Calculated properties

Ba2CaSrNb2O9 in P-3m1 by r2SCAN (remark: doubtful: the cell and its end members may not have kept one structure) => mixing energy relative to Ba3SrNb2O9 and Ca3SrNb2O9 in the P-3m1 structure 22.39 meV atom⁻¹